r2SCAN+rVV10 gives the etch step (*Si)2(*SiH)Si(OH) + HF(g) → (*Si)(*SiH)SiF(OH) + *SiH (HF breaking the Si-Si back bond) on one-OH-one-H-per-dimer Si(100)-(2×1) with all OH on the same side of the row (surface unit cell of 1.18 nm²) (remark: this method missed its lab check on barriers) an intrinsic activation energy (relative to the adsorbed reactant) of 1.81 eV, an energy of the TS referenced to the separated reactants of 1.08 eV and an activation energy of the reverse reaction of 1.98 eV. optB88-vdW//r2SCAN+rVV10 predicts that the reaction HexSH → C6H13S* + H* (by S-H scission, opening one of the surface's Si-O bonds; HexSH = hexanethiol) on amorphous SiO2 with 4.1 OH per nm² (1.45 nm² cell) (remark: r2SCAN+rVV10 missed its lab check on barriers; a lower path may exist; one patch of a glass that a learned potential made; the saddle covers only part of the step; the slab has a lower form) has an E$_{a}$ from the adsorbed state of 1.68 eV and a transition-state energy referenced to the reactants at infinite separation of 0.38 eV.